Calculations on Y2Hf2O5Se2 (space group No. 139) with r²SCAN+SOC yield a bandgap (r2SCAN, SOC included) of 2.46 eV.